Calculated properties

| Compound | Symmetry | System | Functional | Remark | Initial shear modulus [GPa] |
|---|---|---|---|---|---|
| cubic cadmium(II) telluride | F-43m, cubic | pure shear stress on the (110) plane in the [1-10] direction | DFT (r2SCAN) | - | 8.5 |
| tetragonal niobium monophosphide | I41md, tetragonal | NbAs-type, (001)[110] shear, other stress components relaxed | DFT (r2SCAN) | - | 111 |
| trigonal stannic sulfide | P-3m1, trigonal | 1T, (0001)[-1100] shear, other stresses relaxed | r2SCAN+rVV10 | the indices depend on the axes' setting, which may be turned 180° about c from the usual one | 9.7 |
| cubic zirconium(III) nitride | Fm-3m, cubic | pure shear stress on the (111) plane in the [1-10] direction | DFT (r2SCAN) | - | 172 |